Task: estimate the DD-PBE0 on HSE06 geometries result for Al on the Si site in sinoite (disilicon dinitride oxide) (charge 0, spin 1/2, about C1 symmetry, nucleus: N with 2 Si at 1.76 Å and 1 Al at 1.93 Å, with the most spin).
Answer: ¹⁴N Fermi contact hyperfine constant 26.6 MHz, dipolar hyperfine coupling T of ¹⁴N (A∥ = A_iso + 2T) 38.5 MHz, ¹⁴N nuclear quadrupole coupling constant 4.97 MHz and Voronoi spin population of the atom 0.822 electrons

Q: What does DD-PBE0 give for oxygen vacancy in amorphous gallium–zinc oxide (Ga:Zn atomic ratio 1:2) (simulation cell of 156 atoms, sample ID 6) (remark: a learned potential made the glass; not checked against measurements)?
A: The effective long-range hopping barrier with the deepest site as energy zero, charge +2 is 1.16 eV.

Q: What does transition-state theory on CCSD(T)//PBE0-D3(BJ) give for the gas-phase reaction SeH(NCO) → Se + HNCO (remark: not checked against measurements; the products need a change of spin)?
A: The lg(k∞/s⁻¹) at T = 200 °C is -6.4, the lg(k∞/s⁻¹) at T = 300 °C is -3.0 and the lg(k∞/s⁻¹) at T = 400 °C is -0.5.

Task: estimate the r²SCAN+rVV10 result for wurtzite-structure Ga0.75Sc0.25N with 12.5% of its cation sites occupied by Y (zero stress, single Ga30Sc12Y6N48 SQS, lowest-energy unconstrained switching path found, 48 f.u. reversed).
Answer: volume per cation site (TS) 25.78 Å³, axial ratio c/a of the saddle-point configuration 1.541 and theoretical energy band gap (at the transition state) 2.41 eV

Q: What does a collision-limit estimate on ωB97M-V//PBE0-D3(BJ) give for the gas-phase reaction [Hf(SMe)4]2 → 2 Hf(SMe)4 (remark: not checked against measurements)?
A: The upper-bound log10 k(p→∞) at 200 °C, with k in s⁻¹ is 1.7, the upper-bound log10 k(p→∞) at 300 °C, with k in s⁻¹ is 4.8 and the upper-bound log10 k(p→∞) at 400 °C, with k in s⁻¹ is 7.0.

Q: What does rev-vdW-DF2 give for solid Sn(PMe3)2Cl4 (molecular crystal, space group P21/c, 2 formula units per primitive cell)?
A: The calculated density is 1.865 g/cm3, the lattice parameter along the unique axis is 8.476 Å and the lowest optical phonon frequency at Γ is 34 cm^-1.

Task: estimate the scalar-relativistic r²SCAN result for the isolated neutral K–W diatomic system (different orbitals for different spins, lowest state found).
Answer: difference between the numbers of majority- and minority-spin electrons at 0.3 Å 1, difference between the numbers of majority- and minority-spin electrons at 0.35 Å 1, difference between the numbers of majority- and minority-spin electrons at 0.4 Å 1, difference between the numbers of majority- and minority-spin electrons at 0.45 Å 1, difference between the numbers of majority- and minority-spin electrons at 0.5 Å 1 and difference between the numbers of majority- and minority-spin electrons at 0.6 Å 1

Q: What does r²SCAN on r²SCAN+rVV10 geometries give for a C atom (in CH3O; bonded to 3 H and O) of reacted MeOH (split into CH3O (on Hf) and H (on O)) on HfO2(001) (monoclinic, clean surface) (at a coverage of 0.95/nm²) (remark: the surface is metastable, as it has a lower form; other products may be lower)?
A: The net Bader charge of the carbon atom in the ground state is 0.52 e, the Bader charge of C with the core hole (hole charge included) is -0.53 e and the core-hole-induced increase in the adsorbate's Bader electron count (overestimates CT) is 0.17.

Task: estimate the ωB97M(2)//PBE0-D3(BJ) result for the gas-phase reaction Zn(OtBu)2 → Zn(OH)(OtBu) + Me2C=CH2 (remark: not checked against measurements).
Answer: ΔH‡_298K for a single step 248.9 kJ mol⁻¹

Task: estimate the r²SCAN+rVV10 result for the etch step (*Si)SiH2(OH) + HF(g) → *SiH + SiH2F(OH)(g) (HF breaking the last Si-Si back bond) on Si(111), with one H on each top Si atom (1.15 nm² cell).
Answer: interatomic Si-F distance in the activated complex (bond made by the reaction) 1.93 Å, interatomic Si-H distance in the activated complex (bond made by the reaction) 1.82 Å, F-H separation at the saddle point (bond broken in the reaction) 1.17 Å, Si···Si separation in the transition state, a bond that is broken 2.58 Å and lower bound on the imaginary frequency of the first-order saddle point 962 cm^-1

Q: What does optB88-vdW//rev-vdW-DF2 give for Ti(N(CH3)2)4 adsorbed on Si/Ti-terminated C54-TiSi2(131) (axes a < b < c) (remark: the same calculation in rev-vdW-DF2 missed its lab check; some starts fell apart, so it may be short-lived)?
A: The adsorption energy (negative values indicate binding) is -2.90 eV and the formation energy referenced to solid Ti and gas-phase CH4, NH3 and H2 is 2.56 eV.

Q: What does DFT-HSE06 give for F on O's site in hexagonal La2O3 [P-3m1] (in its lowest form at each charge) (remark: unreliable, as a carrier is only weakly bound; its two charges lie on unlike sites or axes; not checked against measurements)?
A: The (+1/-1) charge transition level above the VBM at -1.5% hydrostatic volume change is 5.062 eV, the (+1/-1) charge transition level above the VBM at +1.5% hydrostatic volume change is 5.015 eV, the (+1/-1) charge transition level above the VBM at -2% biaxial strain in the (001) plane is 5.071 eV, the (+1/-1) charge transition level above the VBM at +2% biaxial strain in the (001) plane is 4.879 eV, the ε(+1/-1) − E_VBM for the lowest-energy orientation under [100] uniaxial stress at -1% strain is 5.011 eV and the ε(+1/-1) − E_VBM for the lowest-energy orientation under [100] uniaxial stress at +1% strain is 5.016 eV.

Q: What does scalar-relativistic MP2 give for an isolated pair of neutral Sr and Te atoms (lowest electronic state found, spin-unrestricted) (remark: unlike r2SCAN's)?
A: The difference between the numbers of majority- and minority-spin electrons at 0.4 Å is 0.00, the difference between the numbers of majority- and minority-spin electrons at 0.45 Å is 2 and the difference between the numbers of majority- and minority-spin electrons at 1.4 Å is 0.00.

Q: What does r²SCAN on HSE06 geometries give for a defect pair of Ge on the Si site and F on the O site in alpha-quartz silicon(IV) oxide (charge 0, spin 1/2, about C1 symmetry, nucleus: O with 1 Si at 1.62 Å and 1 Ge at 1.76 Å, 1.76 Å from the atom with the most spin, mean of 2 alike) (remark: in a test radical the isotropic part was over 25% off the all-electron value)?
A: The isotropic ¹⁷O hyperfine constant A_iso is -55.6 MHz and the anisotropic ¹⁷O hyperfine coupling constant b (A∥ = a + 2b) is -19.7 MHz.

Task: estimate the ωB97M-V//PBE0-D3(BJ) result for the gas-phase reaction TiF2(OH)2 → TiF(OH)2 + F.
Answer: BDE_298 545.2 kJ mol⁻¹, reaction Gibbs energy, Δ_rG, at T = 298 K and p = 1 bar 505 kJ mol⁻¹, reaction Gibbs energy, Δ_rG, at T = 500 K and p = 1 bar 478 kJ mol⁻¹ and reaction Gibbs energy, Δ_rG, at T = 700 K and p = 1 bar 451 kJ mol⁻¹

Q: What does RPBE//rev-vdW-DF2 give for MoOBr3 adsorbed on Mo(110) (remark: the same calculation in rev-vdW-DF2 missed its lab check on binding energies)?
A: The free energy of adsorption with harmonic vibrational contributions at 200 °C and 10 Pa is -2.17 eV, the free energy of adsorption with harmonic vibrational contributions at 300 °C and 10 Pa is -1.86 eV and the free energy of adsorption with harmonic vibrational contributions at 400 °C and 10 Pa is -1.56 eV.